First-principles data

## ZB gallium(III) arsenide, Ga-site Ag (Ag_Ga), charge -1, spin 1/2, about C1 symmetry, nucleus: As with 4 Ga at 2.46 to 2.47 Å, 3.96 Å from the atom with the most spin
PBEsol on HSE06 geometries results
remark: sensitive to the k-mesh; the isotropic part lacks core polarization; in a test radical the isotropic part was over 25% off the all-electron value
A_iso(⁷⁵As): 20.7 MHz
⁷⁵As anisotropic hyperfine constant b (A∥ = a + 2b): 15.5 MHz